{"compound": "tetragonal Nb3Co2Cu", "space_group": "P4/mmm", "method": "r²SCAN", "V/N [Å^3/atom]": 14}
{"compound": "orthorhombic V4Ni2Pd", "space_group": "Cmmm", "method": "r²SCAN", "V/N [Å^3/atom]": 13}
{"compound": "monoclinic Ta2Hf2C3", "space_group": "C2/m", "method": "r²SCAN", "V/N [Å^3/atom]": 13}
{"compound": "triclinic Mg5ZnGe3O12", "space_group": "P1", "method": "rigid-ion Morse (force field)", "V/N [Å^3/atom]": 14}
{"compound": "tetragonal NaLiMnI4", "space_group": "I-4", "method": "GGA-PBEsol", "V/N [Å^3/atom]": 39}
{"compound": "tetragonal Co3Pd", "space_group": "I4/mmm", "method": "MEAM (force field)", "V/N [Å^3/atom]": 12}
{"compound": "Pd3PtZn2", "space_group": "P4/mmm", "method": "HSEsol", "V/N [Å^3/atom]": 14}
{"compound": "monoclinic Al3BP4", "space_group": "Cm", "method": "rev-vdW-DF2", "V/N [Å^3/atom]": 18}
{"compound": "monoclinic In4GaAs4Sb", "space_group": "Cm", "method": "GGA-PBEsol", "V/N [Å^3/atom]": 28}
{"compound": "rhombohedral TaTiV3W", "space_group": "R3m", "method": "GGA-PBEsol", "V/N [Å^3/atom]": 15}
{"compound": "orthorhombic Sr2Ca2S3O", "space_group": "Imm2", "method": "vdW-DF-C09", "V/N [Å^3/atom]": 23}
{"compound": "monoclinic La4Ir3RhAu2", "space_group": "Cm", "method": "r²SCAN", "V/N [Å^3/atom]": 23}
{"compound": "trigonal Yb2O2S (ytterbium oxysulfide)", "space_group": "P-3m1", "method": "HSE", "V/N [Å^3/atom]": 15}
{"compound": "hexagonal ZrCuGa", "space_group": "P-6m2", "method": "r²SCAN", "V/N [Å^3/atom]": 17}
{"compound": "orthorhombic BeZnSe2", "space_group": "Pmc21", "method": "PET-MAD-S 1.6+D3(BJ) (machine-learned potential)", "V/N [Å^3/atom]": 19}
{"compound": "tetragonal La5Ag3", "space_group": "P4/mmm", "method": "r²SCAN", "V/N [Å^3/atom]": 30}
{"compound": "orthorhombic VNiGe", "space_group": "Pnma", "method": "GGA-PBEsol", "V/N [Å^3/atom]": 13}
{"compound": "monoclinic Cd8Te3Se4S", "space_group": "Cm", "method": "GGA-PBEsol", "V/N [Å^3/atom]": 30}
{"compound": "tetragonal Ti4SiBi2", "space_group": "I4/mcm", "method": "r²SCAN", "V/N [Å^3/atom]": 19}
{"compound": "BaAs2P", "space_group": "C2/m", "method": "PET-OMAD-S (machine-learned potential)", "V/N [Å^3/atom]": 26}
{"compound": "SrMg2F6", "space_group": "P-31m", "method": "PET-MAD-S 1.6+D3(BJ) (machine-learned potential)", "V/N [Å^3/atom]": 13}
{"compound": "rhombohedral BaCuF6", "space_group": "R-3m", "method": "SevenNet-l3i5 (machine-learned potential)", "V/N [Å^3/atom]": 14}
{"compound": "hexagonal Ag3Zn3In", "space_group": "P63/m", "method": "MACE-MPA-0 (machine-learned potential)", "V/N [Å^3/atom]": 17}
{"compound": "AlGa3As3Sb", "space_group": "Cm", "method": "GGA-PBEsol", "V/N [Å^3/atom]": 24}